FeB-type HfSi(010), 7.5 Å thin film; PBEsol; DOS within ~0.2 eV of EF: 0.491 states/eV per atom